DFT results

At the DFT (LDA) level, a neutral Ni interstitial (Niᵢ) in Co₅NiSe₈ [I4̄m2, no. 119] (28-atom simulation cell) shows an average DOS within approximately ±0.4 eV of the Fermi level of 0.602 states/eV per atom.